Calculated properties

Compound	Space group	Case	Functional	Remark	Result
InAlP2	P-4m2	-	r2SCAN	-	average vibrational frequency of the indium atoms 125 cm^-1; average vibrational frequency of the aluminum atoms 299 cm^-1; average vibrational frequency of the phosphorus atoms 298 cm^-1
LiSmO2	P21/c, No. 14	-	r2SCAN	-	mean on-site interatomic force constant (IFC) for Li 86 N/m; mean on-site interatomic force constant (IFC) for Sm 241 N/m; mean on-site interatomic force constant (IFC) for O 148 N/m
Cu3VSe4	P-43m	holes	r²SCAN with spin–orbit coupling	The undoped crystal's own electrons and holes change the coefficient by 10 μV/K or more up to 10¹⁸ per cm³ at 900 K, and the second set's often at heavier doping and lower temperature too. Those values hang on the gap, and on giving electrons and holes the same relaxation time. r2SCAN usually makes a gap too narrow. HSE06 gives these bands a gap of 1.69 eV	Seebeck coefficient α for a doping density of 1e+18/cm³ at 900 K 504 uV/K; Seebeck coefficient α for a doping density of 1e+19/cm³ at 900 K 515 uV/K; Seebeck coefficient α for a doping density of 1e+20/cm³ at 900 K 328 uV/K; Seebeck coefficient α for a doping density of 1e+21/cm³ at 900 K 145 uV/K
Cs4K2CuSi2O8	P42/mnm	at 300 K	r2SCAN	-	a-axis lattice thermal conductivity 0.93 W m-1 K-1; κ_L along b 0.93 W m-1 K-1; phonon thermal conductivity parallel to c 1.0 W m-1 K-1